Calculated properties

Calculations on Cr2Pt6B (#225) with r2SCAN yield a net magnetic moment of 0.83 μB per atom.
Calculations on Rb2NpBr6 (P4/mnc) with r²SCAN+U yield a largest spin moment within a sphere of 2.98 μB, a mean spin splitting in the top 1 eV of filled states of 0.008 eV and a mean spin splitting in the bottom 1 eV of empty states of 0.00 eV.
Calculations on K2WF7 (#15) with r²SCAN+U yield a mean Bader charge (K) of 0.92 e, a mean Bader charge (W) of 3.19 e and a mean Bader charge (F) of -0.72 e.
With r2SCAN, we obtain for SrIn4 (#139) a states at the Fermi level of 0.18 per eV per atom.